formula  symmetry  theory  remark  result
RbKAgNbO₄  No. 82  SCAN+rVV10  -  energy of formation -2.05 eV/atom
TiNbN₂  No. 51  DFT (PBEsol)  -  lowest optical phonon at the zone centre (negative if imaginary) 194.6 cm⁻¹; electron-phonon coupling constant λ 0.452; electrons' mean free path at 300 K 5.050 nm
TiAu2Cu  P4mm  r2SCAN meta-GGA  -  volume 15.9 Å³/atom
Ag2PbCdCl6  R3  r2SCAN+D3(BJ)  doubtful: it includes the strain energy of another functional's geometry  energy of formation -1.08 eV/atom
CrAu₅  No. 123  PBEsol+SOC  not the ground state  density of states within about 0.2 eV of the Fermi level 0.655 states/eV per atom; largest spin moment on one atom 3.313 μB; largest orbital moment on one atom, in size 0.012 μB
CuNiBi₂In₈  No. 139  r2SCAN+rVV10  -  volume 25.3 Å³/atom
NaReCl₆  No. 148  PET-OMat-S (machine-learned potential)  -  volume 31.4 Å³/atom
La₂ZnGa₃Al₄  No. 115  vdW-DF-C09  -  density of states within about 0.2 eV of the Fermi level 0.426 states/eV per atom